formula & case & functional & remark & position of the maximum in the electron ionisation cross-section [eV] \\
\hline
gaseous POF & name: fluorooxophosphorus & binary-encounter-Bethe (BEB) theory on G0W0 levels//ωB97X-D3(BJ) & not checked against measurements & 95 \\
gaseous NEt3 & name: triethylamine & binary-encounter-Bethe (BEB) theory on G0W0 levels//ωB97X-D3(BJ) & not checked against measurements & 74 \\
gaseous AsMe2(NiPr2) & name: (diisopropylamino)dimethylarsine & binary-encounter-Bethe (BEB) theory on Hartree-Fock orbitals with an ωB97M-V threshold & not checked against measurements & 72 \\
gaseous PO(OMe) & name: methoxooxophosphorus & binary-encounter-Bethe (BEB) theory on G0W0 levels//ωB97X-D3(BJ) & not checked against measurements & 84 \\
gaseous In(OH)(Me-amd)2 & name: bis(N,N'-dimethylacetamidinato)(hydroxo)indium & binary-encounter-Bethe (BEB) theory on G0W0 levels//ωB97X-D3(BJ) & not checked against measurements & 76 \\
gaseous SnCpCl3 & name: trichloro(cyclopentadienyl)tin & binary-encounter-Bethe (BEB) theory on G0W0 levels//ωB97X-D3(BJ) & not checked against measurements & 68 \\
gaseous InF3(PMe3) & name: trifluoro(trimethylphosphine)indium & binary-encounter-Bethe (BEB) theory on G0W0 levels//ωB97X-D3(BJ) & not checked against measurements & 90 \\
gaseous MgCp(NHtBu) & name: (tert-butylamido)(cyclopentadienyl)magnesium & binary-encounter-Bethe (BEB) theory on Hartree-Fock orbitals with an ωB97M-V threshold & not checked against measurements & 72 \\
gaseous SiBr(NMe2)3 & name: bromotris(dimethylamino)silane & binary-encounter-Bethe (BEB) theory on G0W0 levels//ωB97X-D3(BJ) & not checked against measurements & 70 \\
gaseous SOI2 & name: diiodooxosulfur & binary-encounter-Bethe (BEB) theory on G0W0 levels//ωB97X-D3(BJ) & not checked against measurements & 62 \\
gaseous GeF4(NHMe2) & name: (dimethylamine)tetrafluorogermanium & binary-encounter-Bethe (BEB) theory on G0W0 levels//ωB97X-D3(BJ) & not checked against measurements & 98 \\
gaseous AlH2(OEt) & name: ethoxodihydridoaluminium & binary-encounter-Bethe (BEB) theory on G0W0 levels//ωB97X-D3(BJ) & not checked against measurements & 73 \\